{"compound": "rhombohedral LaAlO3", "space_group": "R-3c", "method": "BLYP", "theoretical band gap [eV]": 4.22, "observed": "band gap = 5.6 eV (perovskite)"}
{"compound": "Cd6SSe5", "space_group": "P3m1", "system": "neutral Cd vacancy (site 5 of 6), 36-atom cell", "method": "DFT (PBE)", "remark": "doubtful: the moment doesn't fit the electron count, so bands are partly filled on this k-mesh", "net spin magnetisation per cell [μ_B]": 1.346, "maximum site-projected spin moment [μ_B]": 0.149}
{"compound": "ordered Mg0.375Zn0.625O", "space_group": "P3m1", "system": "neutral V(O) defect (site 7 of 8), pure-element reservoirs, 48-atom supercell", "method": "DFT (PBEsol)", "defect formation enthalpy ΔHf [eV]": 3.81}
{"compound": "ordered Sn0.3125Ge0.6875", "space_group": "Pmm2", "system": "As(Ge) defect (site 3 of 7), As doping level: 4.55%", "method": "DFT (PBEsol)", "near-Fermi-level density of states (DOS, window half-width ≈ 0.4 eV) [states/eV per atom]": 0.129}
{"compound": "ZrHfCo4SiGe3", "space_group": "Amm2", "method": "DFT-LDA", "heat of formation [eV per atom]": -0.64}
{"compound": "SnMoS4", "space_group": "Cm", "method": "PBE+D3(BJ)", "mean interlayer distance [angstrom]": 5.593}
{"compound": "CoSi2", "system": "thin (111)-oriented layer, roughly 9 Å in thickness, outermost Si sites occupied by W", "method": "optB88-vdW", "vacuum work function [eV]": 3.96}
{"compound": "ordered AlP0.4As0.6", "space_group": "R3m", "method": "HSE06 hybrid DFT", "theoretical direct band gap [eV]": 2.954}